Calculated properties

| crystal | functional | remark | thermochemical threshold energy at 0 K [eV] |
|---|---|---|---|
| the gas-phase dissociative ionization e⁻ + Co(CO)2(NO)(PMe3) → Co(CO)2(PMe3) + NO⁺ + 2 e⁻ | ωB97M-V//ωB97X-D3(BJ) | not checked against measurements; far from the other functionals; spin-contaminated | 11.16 |
| gas-phase dissociative ionization e⁻ + Zr(NHMe)(NMe2)3 → Zr(NMe2)3 + NHMe⁺ (rearranged) + 2 e⁻ | ωB97M-V//ωB97X-D3(BJ) | not checked against measurements | 9.94 |